Within r2SCAN meta-GGA, SrZn2As2 [P-3m1] is found to have a slope of the CB edge energy vs. temperature at T = 300 K in a fixed cell of -0.06 meV/K, a conduction band edge shift due to zero-point motion in a fixed cell of -20 meV and an electron–phonon renormalisation of the conduction band minimum at 300 K with fixed lattice parameters of -32 meV.